Crystal; Space group; System; Functional; Result
Sn₄Ge₄S₃Se₅; Pm, #6; phosphorus on the sulfur site (site 2 of 3), 1 of 6 replaced; r2SCAN+rVV10; energy of substitution 1.6 eV
Pt₆Ir₂GeSi₇; Pm, #6; neutral silicon vacancy (site 2 of 7), 32-site supercell, all Δμ = 0 relative to the elemental phases; GGA-PBEsol; formation energy E_f 2.2 eV